First-principles data

According to hybrid DFT (HSE06), VGeO4 [Pmmn] (remark: doubtful: it includes the strain energy of another functional's geometry) has an E − E(I41md ordering) of 1.595 meV per atom.
According to MACE-MPA-0+D3(BJ) (machine-learned potential), ZrSnO4 [Pmmm] has an E − E(I41md ordering) of -41.07 meV per atom.